DFT results

formula	case	functional	remark	shift of the centroid of the O K-edge absorption (relative to the same atom without the defect, mean over the 5 sites where it's bonded to 1 In, 1 Ga and 2 Zn) [eV]	mean O K-edge XAS centroid shift for the 4 sites bonded to 1 In and 3 Zn, relative to the same atom in the defect-free structure [eV]
InGaZnO4 in the amorphous state	O atom (of those within 4 Å) whose 1s level changes most at an O vacancy (charge 0)	r2SCAN with half a core hole	such values missed their lab check; a learned potential made the glass; some sites may ionize in a larger cell; some sites include a lasting rearrangement of the glass	-0.32	-0.36